DFT results

| Compound | Theory | Remark | Theoretical band-gap energy of the gate insulator [eV] |
|---|---|---|---|
| a-B₀.₉Mg₀.₁O₀.₈₈N₀.₃₈–germanium interface | dielectric-dependent PBE0 | a learned potential made the glass; this method failed its lab check | 7.304 |